Simulation summary

1. β-gallium oxide, Li_Ga–H_i complex, charge +1, spin 1, on the Ga site with 4 O at a mean 1.84 Å, about Cs symmetry, nucleus: Ga with 4 O at 1.83 to 1.86 Å, 3.26 Å from the atom with the most spin, mean of 2 alike: DD-PBE0 on HSE06 geometries (remark: the isotropic part lacks core polarization) gallium-69 contact hyperfine constant -9.47 MHz, anisotropic part (A∥ − a_iso)/2 of the ⁶⁹Ga hyperfine interaction 0.28 MHz
2. gallium zinc oxide (amorphous, 5 Ga per 1 Zn), O atom (bonded to 3 Ga; 2.67 Å from the defect) at interstitial H (charge -1; as a hydroxyl; nearest metals Ga at 2.4 Å, Ga at 2.5 Å, Ga at 2.8 Å, Ga at 3.0 Å and Ga at 3.2 Å): r2SCAN meta-GGA (remark: such values missed their lab check; a learned potential made the glass; metals trap two of the electrons; includes a lasting rearrangement of the glass) electric quadrupole coupling constant C_Q of the O-17 nucleus 5.05 MHz, asymmetry parameter η of the electric field gradient tensor 0.61
3. Al(iPr-amd)I2 adsorbed on Al-terminated Ni2Al3(10-11), iPr-amd: N,N'-diisopropylacetamidinate: rev-vdW-DF2 (remark: this method missed its lab check; some starts fell apart, so it may be short-lived) energy of adsorption (negative = exothermic) -2.17 eV, formation energy relative to Al(s), CH4(g), NH3(g), HI(g) and H2(g) 1.08 eV
4. V2AlC (P63/mmc), Na on Al's site: optB86b-vdW on r2SCAN geometries (remark: not checked against measurements) solution energy of Na relative to bulk Na and bulk Al 3.00 eV
5. α-cristobalite SiO2(101) with 4.9 single silanols per nm², band of the bend of OH bonded to Si (mixed with the Si-O stretch of OH bonded to Si; 3 modes per cell) at the reacting site after the step O-HfCl3* + O → O-HfOCl2* + Cl (earlier: HfCl4 binds at O-H and loses Cl as HCl), 1.6 nm² cell: r2SCAN+rVV10 (remark: the product may have lower forms) portion of the band attributable to the stated motion 62 %
6. gaseous Ta(tBu)F4, name: (tert-butyl)tetrafluorotantalum: binary-encounter-Bethe (BEB) theory on G0W0 levels//ωB97X-D3(BJ) (remark: not checked against measurements) electron-impact TICS at 100 eV 19.4 Å², electron-impact TICS at 200 eV 16.5 Å², electron-impact TICS at 500 eV 10.3 Å², electron-impact TICS at 1000 eV 6.40 Å²
7. fluorinated α-Al2O3(1-102), with 8.2 terminal F and 8.2 bridging F per nm², etch step *AlF + *O + HCl(g) → *AlF-Cl + *O-H (HCl splitting its H-Cl bond), at a site with one Al that starts bonded to O at 1.83, O at 1.85, O at 1.88, O at 1.94, O at 2.00 and F at 1.93 Å, 1.22 nm² cell: r2SCAN+rVV10 (remark: the surface is metastable, as it has a lower form) vacuum-referenced highest occupied eigenvalue of the slab prior to the step -11.29 eV, lowest unoccupied orbital energy of the initial slab on the absolute vacuum scale -5.05 eV
8. indium gallium oxide (amorphous, 2 In per 1 Ga), In atom (bonded to 6 O; 3.13 Å from the defect) at an O vacancy (charge 0; the missing O was bonded to 2 In and 1 Ga; nearest metals Ga at 1.6 Å, In at 2.0 Å, In at 2.6 Å, In at 3.1 Å and In at 3.4 Å): HSE06 on r2SCAN geometries (remark: such values missed their lab check, which had only other elements; a learned potential made the glass) C_Q (e²qQ/h) of ¹¹⁵In 270 MHz